r²SCAN+rVV10 gives a freestanding Hf0.5Zr0.5O2 membrane with (111) faces and 5 cation layers, derived from the centrosymmetric Pbcn polymorph (indexed with a = 4.9 Å, b = 5.7 Å, c = 5.2 Å, alternating Hf/Zr layers, coverage of 4 H2O per 48 Å² surface cell on each side) (remark: not checked against measurements; some molecules are loosely bound and turn easily; sensitive to the arrangement of H) a mean bond length of oxygen with 2 cation neighbours on the face of higher vacuum level E_vac of 1.98 angstrom, a mean Bader charge on O atoms coordinated to 2 cations on the higher-vacuum-level face of -1.26 e, a mean bond length of oxygen with 3 cation neighbours on the face of higher vacuum level E_vac of 2.11 angstrom, a mean Bader charge on O atoms coordinated to 3 cations on the higher-vacuum-level face of -1.34 e, an average bond length of OH bonded to 1 cation on the surface with the higher vacuum level of 2.07 angstrom and an average OH Bader charge on the termination with the higher vacuum level (species bound to 1 cation) of -0.68 e.

r²SCAN+rVV10 gives a slab model of the monoclinic HfO2 (111) surface (P21/c, free-standing, 2 cation layers) (bare surfaces) (remark: not checked against measurements) an average bond length d_avg of surface O coordinated to 2 metal atoms of 1.99 angstrom, a mean Bader charge of 2-coordinate oxygen at the surface of -1.27 e, an average bond length d_avg of surface O coordinated to 3 metal atoms of 2.13 angstrom, a mean Bader charge of 3-coordinate oxygen at the surface of -1.32 e, an average bond length d_avg of surface O coordinated to 4 metal atoms of 2.19 angstrom and a mean Bader charge of 4-coordinate oxygen at the surface of -1.33 e.

r²SCAN+rVV10 predicts that an unsupported 5-cation-layer (111) slab cleaved from ferroelectric o-ZrO2 (Pca21) (polar axis along c, in-plane lattice parameters relaxed, areas refer to the as-cut cell, clean surfaces) (remark: not checked against measurements) has a mean d(M–O_2c) at the P⁻ surface of 1.99 angstrom, a mean Bader charge on O atoms coordinated to 2 cations on the negatively poled surface of -1.25 e, a mean d(M–O_3c) at the P⁻ surface of 2.14 angstrom, a mean Bader charge on O atoms coordinated to 3 cations on the negatively poled surface of -1.34 e, a mean d(M–O_4c) at the P⁻ surface of 2.20 angstrom and a mean Bader charge on O atoms coordinated to 4 cations on the negatively poled surface of -1.34 e.

r²SCAN+rVV10 predicts that a free-standing (100) film of 5 cation layers cut from rutile (P42/mnm) TiO2 (bare) (remark: not checked against measurements) has an average bond length d_avg of surface O coordinated to 2 metal atoms of 1.84 angstrom, a mean Bader charge of 2-coordinate oxygen at the surface of -1.06 e, an average bond length d_avg of surface O coordinated to 3 metal atoms of 1.99 angstrom and a mean Bader charge of 3-coordinate oxygen at the surface of -1.20 e.

r²SCAN+rVV10 predicts that a free-standing rutile (P42/mnm) GeO2(110) slab with 4 cation layers (pristine surfaces, ε_biaxial = -2%) (remark: not checked against measurements) has an average bond length d_avg of surface O coordinated to 2 metal atoms of 1.78 angstrom, a mean Bader charge of 2-coordinate oxygen at the surface of -1.23 e, an average bond length d_avg of surface O coordinated to 3 metal atoms of 1.89 angstrom and a mean Bader charge of 3-coordinate oxygen at the surface of -1.28 e.